At the band alignment in G0W0 (on r2SCAN's bands) level, the (10-14) surface plane of ScCsSe₂ (No. 166) shows an E_vac − E_VBM at the G0W0 level of 5.12 eV and a one-shot GW electron affinity at the most stable facet of 2.27 eV.

According to band alignment in G0W0 (on r2SCAN's bands), the (1 1 2) surface plane of PbCr₂Sn₃O₂₄P₄ (No. 1) has an E_vac − E_VBM at the G0W0 level of 10.00 eV and a one-shot GW electron affinity at the most stable facet of 5.22 eV.

According to band alignment in G0W0 (on r2SCAN's bands), the (0 1 0) surface plane of SnSc₂Bi₂PbO₁₂ (No. 35) has an E_vac − E_VBM at the G0W0 level of 8.87 eV and a one-shot GW electron affinity at the most stable facet of 6.70 eV.

According to band alignment in G0W0 (on r2SCAN's bands), the (110) surface of InGa2AlO6 (C2/c) (remark: about 0.6 eV more on a face of like energy) has an E_vac − E_VBM at the G0W0 level of 8.60 eV.

At the band alignment in G0W0 (on r2SCAN's bands) level, the (1 1 0) surface plane of VInO₄-I shows an E_vac − E_VBM at the G0W0 level of 8.19 eV and a one-shot GW electron affinity at the most stable facet of 2.94 eV.

According to band alignment in G0W0 (on r2SCAN's bands), the (1 1 0) surface plane of InN (No. 223) has an E_vac − E_VBM at the G0W0 level of 5.90 eV and a one-shot GW electron affinity at the most stable facet of 5.20 eV. Experiment gives InN (P63mc) an electron affinity of 5.8 eV.

At the G0W0 from r2SCAN, with the vacuum from r2SCAN level, the (0 1 0) surface plane of orthorhombic TaBiO₄ shows an E_vac − E_VBM at the G0W0 level of 6.14 eV and an electron affinity from one-shot GW of 1.52 eV.

According to band alignment in G0W0 (on r2SCAN's bands), the (0001) surface of Ge2As2Te5 (P-3m1) has an E_vac − E_VBM at the G0W0 level of 5.08 eV and a one-shot GW electron affinity at the most stable facet of 4.64 eV.

At the band alignment in G0W0 (on r2SCAN's bands) level, the (1 1 0) surface plane of SnLi₂TeO₆ (No. 34) (remark: from the mean of two faces 0.4 eV apart) shows an E_vac − E_VBM at the G0W0 level of 8.63 eV and an electron affinity from one-shot GW of 3.51 eV.

At the band alignment in G0W0 (on r2SCAN's bands) level, the (1 1 0) surface plane of GaCsTe₂ (No. 140) (remark: about 1.3 eV more on a face of like energy) shows an E_vac − E_VBM at the G0W0 level of 3.89 eV and a one-shot GW electron affinity at the most stable facet of 1.64 eV.

At the band alignment in G0W0 (on r2SCAN's bands) level, the (0001) surface plane of MoWTaTlSe₆ (No. 174) shows an E_vac − E_VBM at the G0W0 level of 4.22 eV and an electron affinity from one-shot GW of 2.91 eV.

At the band alignment in G0W0 (on r2SCAN's bands) level, the (0 1 1) surface plane of GeAs₂O₇ (No. 2) shows an E_vac − E_VBM at the G0W0 level of 11.51 eV and a one-shot GW electron affinity at the most stable facet of 5.56 eV.

According to G0W0 from r2SCAN, with the vacuum from r2SCAN, the (0 1 0) surface plane of MgK₂O₂ (No. 72) has an E_vac − E_VBM at the G0W0 level of 4.60 eV and an electron affinity from one-shot GW of -0.79 eV.

At the band alignment in G0W0 (on r2SCAN's bands) level, the (0001) surface plane of Re₂Mo₂Ta₄O₂₃ (No. 155) (remark: the crystal distorts in a learned potential) shows an E_vac − E_VBM at the G0W0 level of 9.40 eV and a one-shot GW electron affinity at the most stable facet of 7.10 eV.

At the band alignment in G0W0 (on r2SCAN's bands) level, the (1 0 -1) surface plane of Bi₂CaSrNa₆O₁₀ (No. 5) (against: water) (remark: a learned potential puts a cut that couldn't be used 0.16 J/m² lower) shows an E_vac − E_VBM at the G0W0 level of 6.33 eV, an electron affinity from one-shot GW of 2.76 eV, an E_CBM − E(H⁺/H₂) at pH 7 (G0W0, vacuum energy scale) of 1.27 eV, an E(O2/H2O) − E_VBM (G0W0, pH 7) of 1.08 eV and a limiting driving force for water splitting at pH 7 on the most stable surface (G0W0) of 1.08 eV.

At the band alignment in G0W0 (on r2SCAN's bands) level, the (1 0 1) surface plane of VNbO₅ (No. 62) shows an E_vac − E_VBM at the G0W0 level of 9.61 eV and a one-shot GW electron affinity at the most stable facet of 5.55 eV.

According to band alignment in G0W0 (on r2SCAN's bands), the (0001) surface of Lu2HgSe2S2 (R-3m) (remark: the crystal distorts in a learned potential) has an E_vac − E_VBM at the G0W0 level of 7.84 eV and an electron affinity from one-shot GW of 5.26 eV.

According to band alignment in G0W0 (on r2SCAN's bands), the (0 0 1) surface plane of Zn₂₁K₂Se₂₂ (No. 115) has an E_vac − E_VBM at the G0W0 level of 2.68 eV and an electron affinity from one-shot GW of -0.05 eV.

At the band alignment in G0W0 (on r2SCAN's bands) level, the (0 0 1) surface plane of LiTlBa₂Mg₄W₂O₂₄P₄ (No. 5) shows an E_vac − E_VBM at the G0W0 level of 11.07 eV and a one-shot GW electron affinity at the most stable facet of 6.25 eV.

At the band alignment in G0W0 (on r2SCAN's bands) level, the (0 1 0) surface plane of AcLaN₂ (No. 33) (atoms: as cut) shows an E_vac − E_VBM at the G0W0 level of 3.46 eV and an electron affinity from one-shot GW of 1.88 eV.

At the band alignment in G0W0 (on r2SCAN's bands) level, the (10-11) surface plane of CuRb₅Sb₂ (No. 166) shows an E_vac − E_VBM at the G0W0 level of 2.52 eV and an electron affinity from one-shot GW of 0.81 eV.

At the band alignment in G0W0 (on r2SCAN's bands) level, the (0001) surface plane of Ga₃Al₂O₁₀As (No. 148) shows an E_vac − E_VBM at the G0W0 level of 11.18 eV and a one-shot GW electron affinity at the most stable facet of 6.38 eV.

At the band alignment in G0W0 (on r2SCAN's bands) level, the (1 1 1) surface plane of Ga₄Na₃KTe₈ (No. 4) (against: water) (remark: from the mean of two faces 1.1 eV apart; about 0.5 eV more on a face of like energy) shows an E_vac − E_VBM at the G0W0 level of 6.09 eV, an electron affinity from one-shot GW of 3.29 eV and an E(O2/H2O) − E_VBM (G0W0, pH 7) of 0.84 eV.

According to band alignment in G0W0 (on r2SCAN's bands), the (1 0 0) surface plane of InGeAsO₆ (No. 102) (remark: a learned potential puts a cut that couldn't be used 0.10 J/m² lower) has an E_vac − E_VBM at the G0W0 level of 9.36 eV and a one-shot GW electron affinity at the most stable facet of 6.44 eV.

According to band alignment in G0W0 (on r2SCAN's bands), the (-1 1 1) surface plane of AlVP₄O₁₄ (No. 2) (remark: about 0.3 eV less on a face of like energy) has an E_vac − E_VBM at the G0W0 level of 11.63 eV and a one-shot GW electron affinity at the most stable facet of 8.26 eV.

At the band alignment in G0W0 (on r2SCAN's bands) level, the (010) surface of Cd5(SH)S4Cl (Pmn21) (remark: about 1.0 eV more on a face of like energy) shows an E_vac − E_VBM at the G0W0 level of 7.18 eV and a one-shot GW electron affinity at the most stable facet of 4.37 eV.

At the band alignment in G0W0 (on r2SCAN's bands) level, the (0001) surface of Li2HfI6 (R-3) shows an E_vac − E_VBM at the G0W0 level of 7.72 eV and an electron affinity from one-shot GW of 3.79 eV.

At the band alignment in G0W0 (on r2SCAN's bands) level, the (0 1 0) surface plane of AlGa₃O₆ (No. 33) shows an E_vac − E_VBM at the G0W0 level of 9.81 eV and a one-shot GW electron affinity at the most stable facet of 4.12 eV.

At the band alignment in G0W0 (on r2SCAN's bands) level, the (10-12) surface plane of TlGeAsO₆ (No. 163) shows an E_vac − E_VBM at the G0W0 level of 9.45 eV and a one-shot GW electron affinity at the most stable facet of 6.70 eV.

According to band alignment in G0W0 (on r2SCAN's bands), the (1 1 0) surface plane of TaBiLi₂O₆ (No. 13) has an E_vac − E_VBM at the G0W0 level of 8.60 eV and a one-shot GW electron affinity at the most stable facet of 5.06 eV.

At the band alignment in G0W0 (on r2SCAN's bands) level, the (0 0 1) surface plane of AsSe₂ (No. 5) shows an E_vac − E_VBM at the G0W0 level of 5.56 eV, an electron affinity from one-shot GW of 4.33 eV, a VBO for holes coming from CdTe (G₀W₀, most stable face) of -0.73 eV, a lower of the electron and hole barriers from CdTe (G0W0) of -0.73 eV and a conduction-band discontinuity ΔEC with respect to CdTe (one-shot GW, lowest-energy surface) of 0.15 eV.